Calculated properties

A neutral Ge vacancy (site 2 of 4) in SnSi5C2Ge4 (space group P1) (24-atom cell, from the pure elements) was studied in DFT (r2SCAN), where its formation energy equals -0.27 eV.

A neutral Sn vacancy in a sheet of ZrTiSnS6 (36-atom cell, from the pure elements) was studied in DFT-LDA (remark: doubtful: it includes the strain energy of another functional's geometry), where its formation energy equals 2.56 eV.

The neutral point defect Nᵢ in Hf-Ti-Pt compound Hf₂TiPt₉ (space group P4/mmm, #123) (vs. pure elements, 24 atoms/cell) was studied in r²SCAN+rVV10, where its formation energy equals 2.49 eV.

Within DFT (PBEsol), the neutral point defect v_Pd in Cs₂PdH₄ (cesium palladium hydride) (space group P4₂/mnm, #136) (vs. pure elements, 28 atoms/cell) is found to have a formation energy of 2.10 eV.

A neutral Nb-on-W antisite in TiNbWN3 (space group P3m1) (24-atom cell, from the pure elements) was studied in MACE-MPA-0 (machine-learned potential), where its formation energy equals -1.13 eV.

Within r²SCAN+SOC, a neutral Au-on-Rh antisite (11-fold site) in Ti3Rh4Au (space group R-3m) (32-atom cell, from the pure elements) (remark: doubtful: it includes the strain energy of another functional's geometry) is found to have a formation energy of 1.30 eV.

Within DFT (PBEsol), the neutral point defect v_Au (next to 4 Ag and 8 Au) in Au-Ag compound Au₃Ag (space group Cmmm, #65) (32-atom cell, Au-rich growth conditions) is found to have a formation energy of 0.84 eV.

The neutral point defect v_Sb (next to 4 Ag and 2 Sn) in AgSn₄Sb₅ (silver tin antimonide) (space group I4/mmm, #139) (vs. pure elements, 50 atoms/cell) was studied in DFT (r2SCAN) (remark: doubtful: the cells may differ in a second way, such as a distortion that only some of them made, so their differences needn't come from the stated change), where its formation energy equals 0.08 eV.

Within PET-OMat-S (machine-learned potential), the neutral point defect Liᵢ in HfSn₂S₆ (hafnium tin sulfide) (space group P3̄m1, #164) (vs. pure elements, 36 atoms/cell) (remark: doubtful: it includes the strain energy of another functional's geometry) is found to have a formation energy of -1.72 eV.

Within DFT (PBEsol), a neutral Y-on-In antisite in a sheet of YInI6 (32-atom cell, from the pure elements) is found to have a formation energy of -3.85 eV.

Within r²SCAN+D3(BJ), a neutral Ti vacancy (site 2 of 2) in ZrTi2SnS8 (space group P3m1) (36-atom cell, from the pure elements) is found to have a formation energy of 5.45 eV.

The neutral point defect v_Ba in Ba-Ca-Mg compound Ba₂CaMg₃ (space group P4/mmm, #123) (vs. pure elements, 24 atoms/cell) was studied in MACE-MPA-0 (machine-learned potential), where its formation energy equals 1.35 eV.

Within SevenNet-l3i5 (machine-learned potential), a neutral O vacancy (next to 6 La) in La3Y2LuO9 (space group P3m1) (45-atom cell, from the pure elements) is found to have a formation energy of 6.65 eV.

Within DFT (PBEsol), the neutral point defect v_Ti in TiZrCN (space group R3m, #160) (vs. pure elements, 28 atoms/cell) is found to have a formation energy of 6.30 eV.

The neutral point defect v_Al (next to 2 Al and 10 Pt) in Pt-Al compound Pt₁₁Al₅ (space group P2/m, #10) (32-atom cell, Pt-rich growth conditions) was studied in DFT (r2SCAN), where its formation energy equals 0.42 eV.

The neutral point defect v_K (site 1 of 2) in K₃ZrNb₂O₉ (potassium zirconium niobium oxide) (space group P3̄m1, #164) (vs. pure elements, 30 atoms/cell) was studied in DFT (PBEsol), where its formation energy equals 4.74 eV.

The neutral point defect Ga_Ni (site 2 of 3) in La₂Ni₄GaSi₃ (lanthanum nickel gallium silicide) (space group P4̄m2, #115) (vs. pure elements, 30 atoms/cell) was studied in DFT (r2SCAN), where its formation energy equals 0.19 eV.

Within SevenNet-0 (machine-learned potential), a neutral Sc vacancy (next to 3 Rh, 1 Sc and 12 Zn) in Sc3RhZn8 (space group Cm) (36-atom cell, from the pure elements) is found to have a formation energy of 2.45 eV.

A neutral O vacancy (next to 2 Ge and 1 Si) in HfGe2SiO8 (space group C2/m) (24-atom cell, from the pure elements) was studied in DFT (r2SCAN), where its formation energy equals 4.55 eV.

The neutral point defect Al_Si in PtAl₄Si (platinum aluminum silicide) (space group R3̄m, #166) (vs. pure elements, 24 atoms/cell) was studied in DFT (r2SCAN), where its formation energy equals 0.33 eV.

The neutral point defect Fe_Hf in Hf-Mo-Fe compound Hf₂MoFe₃ (space group R3̄m, #166) (vs. pure elements, 24 atoms/cell) was studied in DFT (PBEsol) (remark: not the ground state), where its formation energy equals 1.54 eV.

The neutral point defect v_Ir (next to 12 Ir) in W-Ir compound WIr₇ (space group Fm3̄m, #225) (32-atom cell, Ir-rich growth conditions) was studied in DFT (PBEsol) (remark: doubtful), where its formation energy equals 2.12 eV.

The neutral point defect P_As (next to 1 Al and 3 Ga) in Ga₂AlP₂As (space group P3m1, #156) (vs. pure elements, 36 atoms/cell) was studied in rSCAN (remark: doubtful: it includes the strain energy of another functional's geometry), where its formation energy equals -0.21 eV.

A neutral Ag vacancy (next to 3 Ag, 1 S and 2 Te) in Ag2TeS (space group Cmc21) (32-atom cell, from the pure elements) was studied in PET-OMAD-S (machine-learned potential), where its formation energy equals 0.03 eV.